Formula; Case; Theory; Remark; Eem for electron capture at q = +1 (vertical, if radiative) [eV]
monoclinic hafnium(IV) oxide; Hf-site Si (Si(Hf)), spin state with total moment 1 μB for defect charge +1 and 0 μB for defect charge 0; DD-r2SCAN; such values missed their lab check; 3.81